Computed values

Q: What does r2SCAN give for Al3Sc in Pm-3m (L12 structure, in shear on (001) along [100], other stresses relaxed) (remark: past the first instability in r2SCAN)?
A: The length of the most stretched Al–Al bond at 24.5% shear strain is 3.403 Å, the length of the most stretched Al–Al bond at 28% shear strain is 3.493 Å and the length of the most stretched Al–Al bond at 29.8% shear strain is 3.543 Å.

Q: What does r2SCAN give for intermetallic PtAl₂ in Fm-3m (fluorite structure, hydrostatically stretched to 2 GPa tension then sheared on (001) along [110], all other stresses relaxed, zero strain and stress at the stretched state) (remark: past the first instability in r2SCAN)?
A: The length of the most stretched Al–Al bond at 35% shear strain is 3.517 Å, the length of the most stretched Al–Al bond at 38.5% shear strain is 3.541 Å, the length of the most stretched Al–Al bond at 42% shear strain is 3.546 Å, the length of the most stretched Al–Al bond at 43.8% shear strain is 3.545 Å and the length of the most stretched Al–Al bond at 45.5% shear strain is 3.545 Å.